We ran r2SCAN on dihafnium silicide in I4/mcm and found that its density of states N(E) averaged over approximately EF ± 0.2 eV is 0.343 states/eV per atom.